Calculated properties

In₆C₃N₂ (R-3m) | PBEsol | elastic constant C33 185.1 GPa | elastic constant C44 46.81 GPa | Poisson's ratio (Hill average) 0.308 | longitudinal speed of sound in a polycrystal 5.077 km/s | transverse speed of sound in a polycrystal 2.674 km/s | elastic Debye temperature 350.3 K
Fe₄InGaN₂ (P-6m2) | PBEsol | lowest optical phonon at the zone centre (negative if imaginary) 72.41 cm⁻¹